gaseous SiH2(OSiH3), name: dihydrido(siloxo)silicon; binary-encounter-Bethe (BEB) theory on G0W0 levels//ωB97X-D3(BJ) (remark: not checked against measurements); total electron-impact ionization cross section at 10 eV: 0.185 Å²; total electron-impact ionization cross section at 12 eV: 0.445 Å²; total electron-impact ionization cross section at 15 eV: 1.53 Å²; total electron-impact ionization cross section at 20 eV: 3.91 Å²; total electron-impact ionization cross section at 30 eV: 7.19 Å²; total electron-impact ionization cross section at 50 eV: 9.51 Å²
amorphous gallium zinc oxide with an atomic Ga:Zn ratio of 2:1, O atom (bonded to 2 Ga and 2 Zn at 1.88 to 2.13 Å) (the higher in coupling of 2 such), defect-free, quenched sample 3; r²SCAN (remark: such values missed their lab check; a learned potential made the glass); quadrupole coupling C_Q of ¹⁷O: 2.91 MHz; field-gradient asymmetry η: 0.57
Ag(111) (clean surface), ordered monolayer of the carboxylic acid C7HF5O2 (R-COOH → RCOO* + ½ H2, R = pentafluorophenyl), 3.97 molecules per nm², 2 per cell; r2SCAN+rVV10 on rev-vdW-DF2 geometries (remark: this kind of calculation missed its lab check; such changes were mostly too negative); change in work function on coating: 1.09 eV
zinc-blende cadmium(II) telluride, cobalt substitutional on cadmium, in its lowest form at each charge; DD-r2SCAN (remark: not checked against measurements); relaxation volume (charge 0): -16.1 Å³; slope of the formation energy with tensile biaxial strain in the (001) plane (charge 0): 28 meV/%; slope of the formation energy with tensile strain under uniaxial stress along [110] (charge 0): 14 meV/%
substitutional Mo on Ti sites at the (131) twin boundary of C54-TiSi₂, substituting on the most open Ti site, one solute atom per 0.73 nm², with a the shortest axis and c the longest; r²SCAN (remark: not checked against measurements); segregation energy from a substitutional site in bulk TiSi2 (negative if bound): 0.47 eV
pristine α-Al₂O₃(1-102), ordered monolayer of the amine C6H7N (R-NH2 → RNH2*, R = phenyl), 4.11 molecules per nm², 2 per cell; BEEF-vdW on rev-vdW-DF2 geometries (remark: not checked against measurements); reaction energy per molecule (from the uncoated surface and the gas, negative if favourable): -1.41 eV
wurtzite gallium(III) nitride, calcium–vacancy defect pair (Ca_Ga–V_Ga), net spin 0 μB at charge 0 and 1 μB at charge -1; HSE06 + one-dimensional multiphonon theory (remark: such values missed their lab check badly, and real capture can be far faster); direct multiphonon capture cross-section at 300 K (electron capture at charge 0): 1.9e-15 cm²; direct multiphonon capture cross-section at 150 K (electron capture at charge 0): 1.8e-15 cm²; direct multiphonon capture cross-section at 450 K (electron capture at charge 0): 2.1e-15 cm²; direct multiphonon capture coefficient at 300 K (electron capture at charge 0): 4.9e-08 cm³/s; activation energy of the capture cross-section near 300 K (electron capture at charge 0): 0.01 eV
amorphous gallium zinc oxide with an atomic Ga:Zn ratio of 1:2, O atom (bonded to 1 Ga and 2 Zn; 2.85 Å from the defect) at an O vacancy holding one H (charge +1; as H on metal; the missing O was bonded to 1 Ga and 3 Zn; nearest metals Ga at 1.8 Å, Zn at 2.3 Å, Zn at 2.4 Å, Zn at 2.5 Å and Zn at 3.6 Å); r²SCAN (remark: not checked against measurements; a learned potential made the glass; without the cell's charged background, about 0.2 eV higher per unit of positive charge; with the core hole its sign may differ); initial-state O 1s binding-energy shift (relative to its element's mean in the defect-free film): -0.17 eV; initial-state O 1s binding-energy shift (relative to the same atom without the defect): -0.27 eV
TaC (tantalum monocarbide) (Fm-3m, No. 225), iridium substitutional on tantalum; RPBE on r2SCAN geometries (remark: not checked against measurements); solution energy (against bulk Ir and bulk Ta): 4.24 eV
a free-standing (-111) film of 6 cation layers cut from monoclinic (P21/c) Hf0.5Zr0.5O2, Hf and Zr in alternate planes, bare, doped with 1 Ba for Hf and 1 O vacancy per 44 Å² cell, dopants in the second cation layer; PBEsol on r2SCAN+rVV10 geometries (remark: not checked against measurements); solution energy (taking up rock-salt BaO and giving off monoclinic HfO2): 1.444 eV per Ba; change on doping in the vacuum-level step (face near the dopants minus far face): -0.55 eV
β-trisilicon tetranitride, carbon–carbon defect pair (C_Si–C_Si), net spin 1 μB at charge +1 and 0 μB at charge 0, in a metastable form at charge 0; HSE (remark: the pair isn't bound at some charges; such values missed their lab check); relaxation energy (charge +1, from the geometry of charge 0): 0.96 eV; Huang Rhys factor (charge +1, from the geometry of charge 0): 11; effective phonon energy (charge +1, along the +1/0 configuration coordinate): 79 meV; relaxation energy (charge 0, from the geometry of charge +1): 1.02 eV; Huang Rhys factor (charge 0, from the geometry of charge +1): 11; effective phonon energy (charge 0, along the +1/0 configuration coordinate): 87 meV
polar orthorhombic (Pca21) Hf0.5Zr0.5O2 with Gd on 6.25% of the cation sites, Si on 3.12% of the cation sites and compensating vacancies on 1.56% of the O sites, stress-free, one quasi-random Zr15Hf14Gd2SiO63 cell, single domain, axis 1 the long one and 3 along the polarization as counted from fluorite; GGA-PBEsol (remark: not checked against measurements); elastic constant C44: 68 GPa; elastic constant C55: 65 GPa; elastic constant C66: 102 GPa